{"compound": "LaYCN₂O₂", "space_group": "P3m1", "method": "PBEsol", "remark": "doubtful", "m_h* (harmonic average over directions) [m_0]": 1.837}
{"compound": "TiAs₂O₆H₂", "space_group": "P3̄", "method": "rVV10", "m_h* (harmonic average over directions) [m_0]": 1.024, "modulus of rigidity (Hill average) [GPa]": 32.85, "Young's modulus (Voigt–Reuss–Hill average) [GPa]": 76.66, "elastic modulus C11 [GPa]": 111.6, "elastic modulus C12 [GPa]": 1.79}
{"compound": "RbBeP", "space_group": "P6₃/mmc", "method": "PBEsol", "m_h* (harmonic average over directions) [m_0]": 0.403, "modulus of rigidity (Hill average) [GPa]": 34.67, "Young's modulus (Voigt–Reuss–Hill average) [GPa]": 83.26, "elastic modulus C11 [GPa]": 124.9, "elastic modulus C12 [GPa]": 29.24}
{"compound": "MgLa₂SiO₆", "space_group": "R3̄", "method": "r2SCAN", "m_h* (harmonic average over directions) [m_0]": 1.789}
{"compound": "CaIn₂Te₄", "space_group": "I4/m", "method": "LDA", "m_h* (harmonic average over directions) [m_0]": 0.256, "modulus of rigidity (Hill average) [GPa]": 11.28, "Young's modulus (Voigt–Reuss–Hill average) [GPa]": 28.55, "elastic modulus C11 [GPa]": 37.05, "elastic modulus C12 [GPa]": 11.68}
{"compound": "SrCa3SiGeO8", "space_group": "C2", "method": "PBEsol", "remark": "doubtful", "m_h* (harmonic average over directions) [m_0]": 1.816}
{"compound": "Cd₂HgZnS₄", "space_group": "Amm2", "method": "r2SCAN", "m_h* (harmonic average over directions) [m_0]": 0.327}
{"compound": "Zn₇S₄Se₃", "space_group": "R3m", "method": "r2SCAN+D4", "m_h* (harmonic average over directions) [m_0]": 0.438}
{"compound": "Sc₂BrCl₅", "space_group": "P1", "method": "r2SCAN", "m_h* (harmonic average over directions) [m_0]": 2.052}
{"compound": "AlGeTe₃", "space_group": "C2/m", "method": "rVV10", "m_h* (harmonic average over directions) [m_0]": 0.349, "modulus of rigidity (Hill average) [GPa]": 13.58, "Young's modulus (Voigt–Reuss–Hill average) [GPa]": 35.12, "highest zone-center phonon frequency of the computed cell [cm⁻¹]": 270.2, "Hill-averaged Poisson ratio": 0.293}
{"compound": "YBiOS₂", "space_group": "Ima2", "method": "LDA", "m_h* (harmonic average over directions) [m_0]": 1.369}
{"compound": "Ca2Ga2Al2Se7S", "space_group": "Pm", "method": "r2SCAN", "remark": "doubtful", "m_h* (harmonic average over directions) [m_0]": 1.137}
{"compound": "WMo2STe2Se3", "space_group": "Cm", "method": "r2SCAN+rVV10", "m_h* (harmonic average over directions) [m_0]": 1.043, "highest zone-center phonon frequency of the computed cell [cm⁻¹]": 385.1, "ΔE_mix vs. Cm WMo₂SSe₅ and Cm WMo₂STe₅ [meV atom⁻¹]": 2.831}
{"compound": "Cu2AlInW4O16", "space_group": "C2", "method": "PBEsol", "m_h* (harmonic average over directions) [m_0]": 2.084, "modulus of rigidity (Hill average) [GPa]": 57.16, "Young's modulus (Voigt–Reuss–Hill average) [GPa]": 152.2, "highest zone-center phonon frequency of the computed cell [cm⁻¹]": 861.3, "ΔE_mix vs. C2/c CuInW₂O₈ and C2/c CuAlW₂O₈ [meV atom⁻¹]": 14.51, "Hill-averaged Poisson ratio": 0.331}
{"compound": "AgCd₂GaSeS₃", "space_group": "Cm", "method": "r2SCAN", "m_h* (harmonic average over directions) [m_0]": 0.462, "highest zone-center phonon frequency of the computed cell [cm⁻¹]": 335.7, "ΔE_mix vs. I4̄2m AgCd₂GaS₄ and I4̄2m AgCd₂GaSe₄ [meV atom⁻¹]": 3.068}
{"compound": "LiLuS₂", "space_group": "I4₁/amd", "method": "SCAN+rVV10", "m_h* (harmonic average over directions) [m_0]": 0.552}